First-principles data

amorphous mixed oxide of indium, gallium and zinc in the atomic proportions 4:1:1, In atom (bonded to 5 O and 1 H; to 5 O without the defect; 2.23 Å from the defect) at an O vacancy holding two H (charge 0; as two H on metals; the missing O was bonded to 4 In; nearest metals In at 2.2 Å, In at 2.2 Å, In at 2.2 Å, In at 2.3 Å and In at 3.7 Å)
functional: r2SCAN
remark: such values missed their lab check, which had only other elements; a learned potential made the glass; includes a lasting rearrangement of the glass; the sign means little, as η is near 1
¹¹⁵In NQCC (C_Q): 209 MHz
asymmetry parameter η of the electric field gradient tensor: 1

a-TiO2 slab with 4.1 surface OH per nm², reaction O-H* + MoO2Cl2 → O-MoO2Cl* + HCl at a full inhibitor layer of butylphosphonic acid (bound by BuPO3H2 + OH* → PC4H10O3* + H2O; 3.4 per nm²), 10 Pa gas pressure, 1.46 nm² cell
functional: transition-state theory on rev-vdW-DF2//r²SCAN+rVV10
remark: not checked against measurements; a higher saddle may lie on the way; an unconfirmed saddle; one patch of a glass that a learned potential made; the separated products may be too high; with estimated vibrations
log10(r_net / s⁻¹) per site at 250 °C, competing reactions neglected: -24.3
log10(r_net / s⁻¹) per site at 400 °C, competing reactions neglected: -19.0
log10(r_net / s⁻¹) per site at 550 °C, competing reactions neglected: -15.7

nitrogen incorporated in place of oxygen in an amorphous oxide of In, Ga and Zn in the atomic ratio 2:1:3, parent site O, CN = 3: Ga (1.78 Å), Zn (1.88 Å), Zn (1.97 Å)
functional: HSE06
remark: a learned potential made the glass; not checked against measurements, and a related check on crystals missed; one site in one model
ΔE for filling V_O with ½N2 (q = 0 → -1, EF = E_CBM, negative if favorable): 1.02 eV
ΔE for filling V_O with ½N2 (q = +2 → -1, EF = E_CBM, negative if favorable): 0.73 eV

gaseous BCl2I, name: dichloroiodoborane
functional: binary-encounter-Bethe (BEB) theory on Hartree-Fock orbitals with an ωB97M-V threshold
remark: not checked against measurements
total electron-impact ionization cross section at 70 eV: 12.4 Å²
total electron-impact ionization cross section at 100 eV: 11.7 Å²
total electron-impact ionization cross section at 200 eV: 8.87 Å²
total electron-impact ionization cross section at 500 eV: 5.00 Å²
total electron-impact ionization cross section at 1000 eV: 2.98 Å²